Simulation summary

Formula	Symmetry	Case	Method	Result
InLa$_7$	Fm$\bar{3}$m	+3% uniaxial strain along [110]	GGA-PBEsol	electronic DOS in a window of about ±0.2 eV centered on the Fermi energy 1.284 states/eV per atom; strain energy per atom 3.894 meV atom⁻¹; longitudinal stress in uniaxial tension (+) or compression (−) 1.326 GPa
GaAl3N3As	P3m1	-1.6% biaxial strain in the (0001) plane	HSE	electronic DOS in a window of about ±0.2 eV centered on the Fermi energy 0.083 states/eV per atom; mean in-plane normal stress in the tension-positive convention -5.113 GPa